Simulation summary

CuMgScSe3 [P21/m] by r²SCAN -> Cu 3d orbital occupancy per atom 9.8, VBM-referenced center of mass of the occupied Cu 3d partial DOS -2.53 eV, Sc 3d orbital occupancy per atom 1.7, Se 4p orbital occupancy per atom 5.0, VBM-referenced center of mass of the occupied Se 4p partial DOS -3.31 eV